Computed values

Q: What does r2SCAN give for Y$_{2}$RuAg (space group #123)?
A: The states at the Fermi level per eV per atom of its element (Y 4d) is 0.53, the states at the Fermi level per eV per atom of its element (Ru 4d) is 0.41 and the states at the Fermi level per eV per atom of its element (Ag 4d) is 0.061.

Task: estimate the r²SCAN+U result for Na$_{2}$AgCuCl$_{5}$ (space group #36).
Answer: states at the Fermi level per eV per atom of its element (Ag 4d) 0.61, states at the Fermi level per eV per atom of its element (Cu 3d) 1.21 and states at the Fermi level per eV per atom of its element (Cl 3p) 0.30

Q: What does r2SCAN give for AgAu12Zn3 (space group P4/mmm)?
A: The states at the Fermi level per eV per atom of its element (Ag 4d) is 0.031, the states at the Fermi level per eV per atom of its element (Au 5d) is 0.10 and the states at the Fermi level per eV per atom of its element (Zn 3d) is 0.003.

Q: What does r2SCAN give for Dy$_{3}$Cu$_{4}$Sn$_{4}$ (space group #71)?
A: The states at the Fermi level per eV per atom of its element (Dy 5d) is 0.34, the states at the Fermi level per eV per atom of its element (Cu 3d) is 0.062, the states at the Fermi level per eV per atom of its element (Sn 5s) is 0.011 and the states at the Fermi level per eV per atom of its element (Sn 5p) is 0.16.

Q: What does r2SCAN give for Sc$_{2}$Ag$_{2}$C (space group #166)?
A: The states at the Fermi level per eV per atom of its element (Sc 3d) is 0.65, the states at the Fermi level per eV per atom of its element (Ag 4d) is 0.037 and the states at the Fermi level per eV per atom of its element (C 2p) is 0.033.

Q: What does r2SCAN give for CaMg$_{3}$Au (space group #11)?
A: The states at the Fermi level per eV per atom of its element (Ca 3d) is 0.63 and the states at the Fermi level per eV per atom of its element (Au 5d) is 0.037.

Task: estimate the r²SCAN+rVV10 result for SbAs$_{2}$P (space group #6).
Answer: states at the Fermi level per eV per atom of its element (Sb 5s) 0.016, states at the Fermi level per eV per atom of its element (Sb 5p) 0.050, states at the Fermi level per eV per atom of its element (As 4s) 0.015, states at the Fermi level per eV per atom of its element (As 4p) 0.091 and states at the Fermi level per eV per atom of its element (P 3p) 0.079

Q: What does r2SCAN give for PtInSi (space group #129)?
A: The states at the Fermi level per eV per atom of its element (Pt 5d) is 0.15, the states at the Fermi level per eV per atom of its element (In 5s) is 0.049, the states at the Fermi level per eV per atom of its element (In 5p) is 0.28 and the states at the Fermi level per eV per atom of its element (Si 3p) is 0.27.